Computed values

compound	system	theory	remark	result
amorphous form of In2O3	O atom (bonded to 4 In at 2.10 to 2.34 Å) (the lower in coupling of 2 such), quenched sample no. 6, free of defects	DFT (r2SCAN)	such values missed their lab check; a learned potential made the glass	¹⁷O quadrupole coupling constant (C_Q) -1.54 MHz; η (EFG) 0.39
amorphous InGaZnO_x (In/Ga/Zn molar ratio 2/1/1)	O atom (bonded to 2 In and 2 Zn; 2.81 Å from the defect) at interstitial H (charge +1; as a hydroxyl; nearest metals Zn at 2.5 Å, In at 2.6 Å, Zn at 2.7 Å, Ga at 2.9 Å and Zn at 2.9 Å)	HSE06 on r2SCAN geometries	such values missed their lab check; a learned potential made the glass; includes a lasting rearrangement of the glass	¹⁷O quadrupole coupling constant (C_Q) 3.05 MHz
amorphous ternary oxide containing indium and gallium in a mole ratio of 2 to 1	O atom (bonded to 2 In and 1 Ga; 1.54 Å from the defect) at interstitial H (charge +1; as a hydroxyl; nearest metals In at 2.5 Å, In at 2.6 Å, In at 2.8 Å, Ga at 2.8 Å and In at 3.1 Å)	HSE06 on r2SCAN geometries	such values missed their lab check; a learned potential made the glass; the sign means little, as η is near 1	¹⁷O quadrupole coupling constant (C_Q) -2.35 MHz
amorphous In-Ga-Zn oxide (In:Ga:Zn = 3:1:1)	O atom (bonded to 1 In, 1 Ga and 1 Zn; 3.90 Å from the defect) at interstitial H (charge -1; as a hydroxyl; nearest metals Zn at 2.5 Å, Ga at 2.7 Å, In at 2.7 Å, Zn at 2.7 Å and In at 2.9 Å)	HSE06 on r2SCAN geometries	such values missed their lab check; a learned potential made the glass; it may ionize in a larger cell; metals trap two of the electrons, and in HSE06 such forms are almost never as stable as charge +1	¹⁷O quadrupole coupling constant (C_Q) 4.76 MHz
amorphous InGaZnO_x (In/Ga/Zn molar ratio 2/1/3)	O atom (bonded to 2 In and 2 Zn at 2.03 to 2.15 Å), quenched sample no. 5, free of defects	HSE06 on r2SCAN geometries	such values missed their lab check; a learned potential made the glass	¹⁷O quadrupole coupling constant (C_Q) 2.36 MHz
a-InGaZnO4 (cooling rate 3 K/ps)	O atom (bonded to 2 In and 2 Zn; 3.15 Å from the defect) at an O vacancy (charge +2; the missing O was bonded to 1 In and 1 Ga; nearest metals In at 2.3 Å, Zn at 2.9 Å, Ga at 3.1 Å, In at 3.2 Å and In at 3.3 Å)	HSE06 on r2SCAN geometries	such values missed their lab check; a learned potential made the glass; includes a lasting rearrangement of the glass	¹⁷O quadrupole coupling constant (C_Q) -2.35 MHz
amorphous ternary oxide containing indium and zinc in a mole ratio of 1 to 3	O atom (bonded to 1 In and 3 Zn; 3.80 Å from the defect) at an O vacancy holding two H (charge +2; as one H on metal and a hydroxyl; the missing O was bonded to 3 In and 1 Zn; nearest metals Zn at 1.7 Å, In at 2.0 Å, In at 2.6 Å, In at 3.0 Å and In at 3.6 Å)	DFT (r2SCAN)	such values missed their lab check; a learned potential made the glass	¹⁷O quadrupole coupling constant (C_Q) -2.14 MHz; η (EFG) 0.75
amorphous ternary oxide containing indium and zinc in a mole ratio of 1 to 2	O atom (bonded to 2 In and 2 Zn; 2.68 Å from the defect) at interstitial H (charge -1; as H on metal; nearest metals Zn at 1.7 Å, Zn at 1.8 Å, In at 2.9 Å, Zn at 3.0 Å and Zn at 3.2 Å)	LAK on r2SCAN geometries	such values missed their lab check; a learned potential made the glass; usually not the lowest form at this charge	¹⁷O quadrupole coupling constant (C_Q) 2.31 MHz
amorphous ternary oxide containing gallium and zinc in a mole ratio of 1 to 1	O atom (bonded to 2 Ga and 1 Zn; 3.05 Å from the defect) at an O vacancy holding one H (charge +1; as H on metal; the missing O was bonded to 3 Ga; nearest metals Ga at 1.9 Å, Ga at 2.4 Å, Ga at 2.8 Å, Zn at 2.9 Å and Zn at 3.4 Å)	DFT (r2SCAN)	such values missed their lab check; a learned potential made the glass	¹⁷O quadrupole coupling constant (C_Q) 5.91 MHz; η (EFG) 0.48
amorphous Ga2O3	O atom (bonded to 3 Ga; 2.46 Å from the defect) at interstitial H (charge -1; as H on metal; nearest metals Ga at 1.6 Å, Ga at 1.9 Å, Ga at 2.9 Å, Ga at 3.0 Å and Ga at 3.4 Å)	DFT (r2SCAN)	such values missed their lab check; a learned potential made the glass; usually not the lowest form at this charge; includes a lasting rearrangement of the glass	¹⁷O quadrupole coupling constant (C_Q) 5.66 MHz; η (EFG) 0.31
amorphous In-Zn oxide (In:Zn = 5:1)	O atom (bonded to 1 In and 3 Zn; 3.86 Å from the defect) at interstitial H (charge -1; as a hydroxyl; nearest metals Zn at 2.5 Å, Zn at 2.7 Å, In at 2.8 Å, In at 2.8 Å and In at 2.9 Å)	LAK on r2SCAN geometries	such values missed their lab check; a learned potential made the glass; it may ionize in a larger cell; metals trap two of the electrons, and in HSE06 such forms are almost never as stable as charge +1	¹⁷O quadrupole coupling constant (C_Q) -2.76 MHz
amorphous ternary oxide containing indium and zinc in a mole ratio of 1 to 5	O atom (bonded to 4 Zn; 2.60 Å from the defect) at interstitial H (charge -1; as a hydroxyl; nearest metals Zn at 2.4 Å, Zn at 2.4 Å, Zn at 2.5 Å, Zn at 2.6 Å and Zn at 2.6 Å)	HSE06 on r2SCAN geometries	such values missed their lab check; a learned potential made the glass; it may ionize in a larger cell; metals trap two of the electrons, and in HSE06 such forms are almost never as stable as charge +1; includes a lasting rearrangement of the glass	¹⁷O quadrupole coupling constant (C_Q) 2.62 MHz
amorphous ternary oxide containing indium and gallium in a mole ratio of 3 to 1	O atom (bonded to 4 In; 2.85 Å from the defect) at an O vacancy holding one H (charge +1; as H on metal; the missing O was bonded to 3 In and 1 Ga; nearest metals In at 2.0 Å, In at 2.4 Å, Ga at 2.5 Å, In at 2.6 Å and In at 2.8 Å)	DFT (r2SCAN)	such values missed their lab check; a learned potential made the glass; includes a lasting rearrangement of the glass	¹⁷O quadrupole coupling constant (C_Q) 3.64 MHz; η (EFG) 0.13
amorphous InGaZnO_x (In/Ga/Zn molar ratio 4/2/3)	O atom (bonded to 2 In and 1 Ga; 3.71 Å from the defect) at an O vacancy (charge 0; the missing O was bonded to 1 In, 1 Ga and 2 Zn; nearest metals Ga at 1.5 Å, Zn at 1.7 Å, Zn at 2.1 Å, In at 2.4 Å and Zn at 3.4 Å)	DFT (r2SCAN)	such values missed their lab check; a learned potential made the glass	¹⁷O quadrupole coupling constant (C_Q) -3.73 MHz; η (EFG) 0.66
amorphous In-Ga-Zn oxide (In:Ga:Zn = 1:1:2)	O atom (bonded to 2 In and 1 Zn; to 3 In and 1 Zn without the defect; 3.72 Å from the defect) at an O vacancy holding two H (charge 0; as two H on metals; the missing O was bonded to 2 In and 2 Zn; nearest metals Zn at 1.8 Å, In at 2.2 Å, In at 2.4 Å, Zn at 2.6 Å and Ga at 3.3 Å)	LAK on r2SCAN geometries	such values missed their lab check; a learned potential made the glass	¹⁷O quadrupole coupling constant (C_Q) 3.04 MHz
amorphous ternary oxide containing indium and gallium in a mole ratio of 1 to 5	O atom (bonded to 3 Ga at 1.87 to 1.92 Å), quenched sample no. 7, free of defects	DFT (r2SCAN)	such values missed their lab check; a learned potential made the glass	¹⁷O quadrupole coupling constant (C_Q) 5.62 MHz; η (EFG) 0.23
amorphous InGaZnO_x (In/Ga/Zn molar ratio 1/3/2)	O atom (bonded to 2 Ga and 1 Zn; to 1 Ga and 2 Zn without the defect; 2.62 Å from the defect) at an O vacancy with one H 2.1 Å away (charge -1; as H on metal; the missing O was bonded to 1 In, 1 Ga and 1 Zn; the metals nearest to the vacant site are Zn at 1.5 Å, Ga at 1.6 Å, In at 2.4 Å, Ga at 3.1 Å and Zn at 3.3 Å)	LAK on r2SCAN geometries	such values missed their lab check; a learned potential made the glass; the structure isn't a minimum in HSE06; metals trap two of the electrons, and in HSE06 such forms are almost never as stable as charge +1	¹⁷O quadrupole coupling constant (C_Q) 5.38 MHz
amorphous InGaZnO_x (In/Ga/Zn molar ratio 4/1/1)	O atom (bonded to 2 In and 1 Zn; 3.12 Å from the defect) at an O vacancy holding one H (charge +1; as H on metal; the missing O was bonded to 3 In and 1 Zn; nearest metals In at 2.2 Å, In at 2.3 Å, Zn at 2.5 Å, In at 2.6 Å and Ga at 3.3 Å)	LAK on r2SCAN geometries	such values missed their lab check; a learned potential made the glass	¹⁷O quadrupole coupling constant (C_Q) 4.95 MHz
amorphous ternary oxide containing gallium and zinc in a mole ratio of 2 to 1	O atom (bonded to 2 Ga and 1 Zn at 1.82 to 1.99 Å) (the higher in coupling of 2 such), quenched sample no. 6, free of defects	DFT (r2SCAN)	such values missed their lab check; a learned potential made the glass	¹⁷O quadrupole coupling constant (C_Q) 5.51 MHz; η (EFG) 0.27
amorphous InGaZnO_x (In/Ga/Zn molar ratio 3/2/1)	O atom (bonded to 1 In, 1 Ga and 1 Zn; 3.31 Å from the defect) at interstitial H (charge -1; as H on metal; nearest metals Zn at 1.7 Å, In at 2.0 Å, Ga at 3.0 Å, In at 3.3 Å and Zn at 3.4 Å)	HSE06 on r2SCAN geometries	such values missed their lab check; a learned potential made the glass; usually not the lowest form at this charge; includes a lasting rearrangement of the glass	¹⁷O quadrupole coupling constant (C_Q) 5.38 MHz
amorphous InGaZnO_x (In/Ga/Zn molar ratio 2/3/1)	O atom (bonded to 2 In and 1 Ga at 1.87 to 2.11 Å), quenched sample no. 6, free of defects	HSE06 on r2SCAN geometries	such values missed their lab check; a learned potential made the glass	¹⁷O quadrupole coupling constant (C_Q) 4.67 MHz
amorphous ternary oxide containing gallium and zinc in a mole ratio of 1 to 5	O atom (bonded to 4 Zn at 1.96 to 2.02 Å), quenched sample no. 7, free of defects	DFT (r2SCAN)	such values missed their lab check; a learned potential made the glass	¹⁷O quadrupole coupling constant (C_Q) -2.48 MHz; η (EFG) 0.19
amorphous InGaZnO_x (In/Ga/Zn molar ratio 3/1/2)	O atom (bonded to 3 In and 1 Zn; 2.71 Å from the defect) at an O vacancy with one H 2.1 Å away (charge -1; as H on metal; the missing O was bonded to 3 In; the metals nearest to the vacant site are In at 1.8 Å, In at 2.1 Å, In at 2.5 Å, In at 3.7 Å and In at 3.7 Å)	DFT (r2SCAN)	such values missed their lab check; a learned potential made the glass; the structure isn't a minimum in HSE06; it may ionize in a larger cell; metals trap two of the electrons, and in HSE06 such forms are almost never as stable as charge +1	¹⁷O quadrupole coupling constant (C_Q) 1.27 MHz; η (EFG) 0.18
amorphous ternary oxide containing gallium and zinc in a mole ratio of 5 to 1	O atom (bonded to 3 Ga at 1.83 to 1.98 Å), quenched sample no. 6, free of defects	HSE06 on r2SCAN geometries	such values missed their lab check; a learned potential made the glass	¹⁷O quadrupole coupling constant (C_Q) 4.76 MHz